Calculated properties

Compound & Space group & Case & Theory & Remark & Result \\
\hline
In-Ga-Zn oxide (amorphous, 2:1:2 metal atomic ratio) & - & O atom (bonded to 1 In, 1 Ga and 2 Zn; 2.92 Å from the defect) at an O vacancy holding one H (charge -1; as H on metal; the missing O was bonded to 3 In and 1 Zn; nearest metals In at 1.8 Å, In at 2.2 Å, Zn at 2.2 Å, In at 2.3 Å and Zn at 3.7 Å) & r2SCAN meta-GGA & such values missed their lab check; a learned potential made the glass; it may ionize in a larger cell; metals trap two of the electrons, and in HSE06 such forms are almost never as stable as charge +1 & C_Q(¹⁷O) -2.91 MHz; EFG asymmetry parameter η 0.47 \\
zirconium nitride (ZrN) & Fm$\bar{3}$m & S at an interstitial site ($\mathrm{S_{i}}$), S on the N site with the host atom pushed off it, p(H$_2$S) = p(H$_2$) = 1 bar, assuming no compound formation & RPBE on rescaled r2SCAN geometries & not checked against measurements; the lowest interstitial has a host atom off its site, which may take a high barrier to reach; in the undisturbed crystal it would dissolve less, bind to vacancies much more strongly and perhaps move faster; the small cell strains the interstitial, raising its energy & log10 of the sulfur solubility (atoms per host atom) at 100 °C -74.6; log10 of the sulfur solubility (atoms per host atom) at 400 °C -42.2; log10 of the sulfur solubility (atoms per host atom) at 800 °C -27.0 \\
silicon vacancy near the interface of Hf$_{0.5}$Zr$_{0.5}$O$_2$/SiO$_2$ on the (001) surface of Si & - & at a depth of 7.2 Å in the Si from interface 1, between its upper (001) surface and SiO$_2$, site bound to 4 Si & HSE06 hybrid DFT & one site in one model; a nearby site is lower; a lower state of another sort isn't counted; the defect moves or rebonds away from this site; this method missed its lab check & ε(0/-1) − E$_{VBM}$, Si 0.52 eV; E$_{CBM}$(Si) − ε(0/-1) 0.61 eV; 0/-1 CTL referenced to the VBM of amorphous SiO$_2$ 4.50 eV; thermodynamic transition level (0/-1), energy below the conduction band minimum of amorphous SiO$_2$ 2.97 eV; 0/-1 CTL referenced to the VBM of amorphous Hf$_{0.5}$Zr$_{0.5}$O$_2$ 3.64 eV; thermodynamic transition level (0/-1), energy below the conduction band minimum of amorphous Hf$_{0.5}$Zr$_{0.5}$O$_2$ 1.67 eV \\
MgO & Fm-3m & Sc on Mg's site next to interstitial H, charge +1, spin 1/2, about C3v symmetry, nucleus: H with 4 O at 1.74 to 1.98 Å, 3 Mg at 1.88 Å and 1 Sc at 1.93 Å, part of the defect and with the most spin & DD-PBE0 on HSE06 geometries & this charge is never the stable one & isotropic ¹H HFCC a$_{iso}$ 1111 MHz; ¹H anisotropic hyperfine constant b (A∥ = a + 2b) 2.04 MHz; atomic spin population (Voronoi partitioning) 0.474 electrons \\